{"formula": "hydroxyl-covered anatase TiO2(001) with a terminal OH density of 4.7 × 10¹⁴ cm⁻²", "case": "Xe atom (bonded to 2 F) of intact adsorbed XeF2, coverage 0.78 per nm²", "xc": "PBEsol ΔSCF on r²SCAN+rVV10 geometries", "remark": "not checked against measurements; the real surface's full reconstruction is left out; at best metastable, as a reacted form is lower; less sure, as electrons probably drifted into a level that the hole pulls down", "ΔBE(Xe 3d5/2) vs. gas-phase XeF2 (reference Xe bonded to 2 F) [eV]": -1.64}